Computed values

tetragonal Al₂GaN₄Sc (No. 99), uniaxial strain ∥ [100]: -2% by PBE (remark: without LO-TO splitting) => highest phonon wavenumber at q = 0 (without LO–TO splitting) 723 cm^-1
Y2Zr2O7 (Fd-3m), -1.6% biaxial strain in the (001) plane by PBEsol => CBM effective mass 0.70 mₑ
tetragonal NaNbO₂S (No. 123), at 20 gigapascals by SCAN => directionally averaged hole effective mass (harmonic mean) 0.221 mₑ
CdI2-type HfS₂ by LDA => elastic tensor component C33 63.38 GPa, elastic tensor component C44 18.10 GPa, ν (Hill average) 0.214
monoclinic CaHfMn₄Si₄ (No. 12) by PBEsol => volume 14.5 Å3/atom
trigonal C₃Ge₂Si₄Ta (No. 156), at 1 gigapascals by GFN1-xTB (tight binding) => volume 14.4 Å3/atom
rhombohedral Na₂NbO₆Ta (No. 146) by AM05 => CBM effective mass 0.61 mₑ
monoclinic Ge₃Si₃TaW₂ (No. 8) by PET-OMAD-S (machine-learned potential) => bulk modulus B0 186 GPa